Calculated properties

crystal & space group & system & method & remark & result & observed \\
\hline
VPt$_2$Ge & I4/mmm & cell parameters taken from VNi$_2$Ge & OFR2 & - & D(E) averaged from about 0.2 eV below to about 0.2 eV above E$_F$ 0.503 states/eV per atom; avg. Fermi velocity v$_F$ 4.308 10⁵ m/s; near-E$_F$ spin polarization 11.76 %; maximum local spin moment 1.169 Bohr magnetons & - \\
Ba$_2$InAsP & P2$_1$/m & under 0.5 GPa pressure & r2SCAN & - & D(E) averaged from about 0.2 eV below to about 0.2 eV above E$_F$ 0.407 states/eV per atom & - \\
CrZr$_2$NbN$_4$ & C2/m & - & OFR2 & - & D(E) averaged from about 0.2 eV below to about 0.2 eV above E$_F$ 0.403 states/eV per atom; near-E$_F$ spin polarization 10.36 %; maximum local spin moment 2.378 Bohr magnetons & - \\
Mn$_3$CoGa$_4$ & P4/mmm & (110)-plane biaxial strain: +2% & r2SCAN & - & D(E) averaged from about 0.2 eV below to about 0.2 eV above E$_F$ 0.458 states/eV per atom; near-E$_F$ spin polarization -11.27 %; maximum local spin moment 3.037 Bohr magnetons & - \\
Mn$_4$Pd$_4$Ni & I4/mmm & - & PBEsol & - & D(E) averaged from about 0.2 eV below to about 0.2 eV above E$_F$ 0.904 states/eV per atom; near-E$_F$ spin polarization 8.92 %; maximum local spin moment 3.501 Bohr magnetons & - \\
Sr$_3$Zn$_4$Si$_2$ & C2/m & - & HSE06 & - & D(E) averaged from about 0.2 eV below to about 0.2 eV above E$_F$ 0.352 states/eV per atom & - \\
Fe$_2$Co$_3$Ge & C2/m & - & PBEsol+SOC & - & D(E) averaged from about 0.2 eV below to about 0.2 eV above E$_F$ 0.966 states/eV per atom; maximum local spin moment 2.445 Bohr magnetons; magnitude of the largest atomic orbital magnetic moment 0.064 Bohr magnetons & - \\
AuIn$_2$BiSe$_2$ & I$\bar{4}$m2 & - & PBEsol & - & D(E) averaged from about 0.2 eV below to about 0.2 eV above E$_F$ 0.172 states/eV per atom & - \\
Ni$_3$Co$_7$ & C2/m & cell parameters taken from Ni$_3$Cu$_7$ & SOGGA11 & - & D(E) averaged from about 0.2 eV below to about 0.2 eV above E$_F$ 1.191 states/eV per atom; near-E$_F$ spin polarization -71.54 %; maximum local spin moment 1.657 Bohr magnetons & - \\
FeCo$_5$Pd & R3m & uniaxially strained by -2.4% along [11$\bar{2}$0], zero transverse strain & PBEsol & - & D(E) averaged from about 0.2 eV below to about 0.2 eV above E$_F$ 1.072 states/eV per atom; near-E$_F$ spin polarization -60.35 %; maximum local spin moment 2.398 Bohr magnetons; strain energy E$_s$ 8.364 meV per atom; tension-positive uniaxial stress -10.32 GPa & - \\
MgCu2-type ZrFe$_2$ & - & cell parameters taken from NpFe$_2$ & PBEsol & - & D(E) averaged from about 0.2 eV below to about 0.2 eV above E$_F$ 1.137 states/eV per atom; near-E$_F$ spin polarization -18.40 %; maximum local spin moment 1.529 Bohr magnetons & unstrained ZrFe2 (MgCu2 type, Fd-3m): ordered moment 1.56 μB (for Fe) \\
Sc$_5$Pt$_4$Si & P4/mmm & - & r2SCAN & doubtful & D(E) averaged from about 0.2 eV below to about 0.2 eV above E$_F$ 0.467 states/eV per atom & - \\